DFT results

L12 CoPt₃; RPA@PBEsol (remark: doubtful: it includes the strain energy of another functional's geometry); formation energy: -0.1 eV/atom